Simulation summary

compound	symmetry	case	method	superconducting temperature with 0.05 holes per atom in r2SCAN [K]	superconducting temperature by anisotropic theory with 0.05 holes per atom in r2SCAN [K]	electron-phonon coupling λ with 0.05 holes per atom in r2SCAN	logarithmic mean energy of the phonons that couple with 0.05 holes per atom in r2SCAN [meV]
AsIZn<sub>2</sub>	I-42d, no. 122	carriers: holes, per-atom: 0.05	r2SCAN	1.0	1.0	0.50	8.5
tetradymite-type Sb<sub>2</sub>SeTe<sub>2</sub>	-	carriers: holes, per-atom: 0.05	r2SCAN	0.3	0.3	0.38	8.0
YAgSnSe3	P3m1	carriers: holes, per-atom: 0.05	r2SCAN	0.0	0.0	0.26	9.0
ReSeTe	F-43m, no. 216	carriers: holes, per-atom: 0.05	r2SCAN	0.0	0.0	0.22	11.4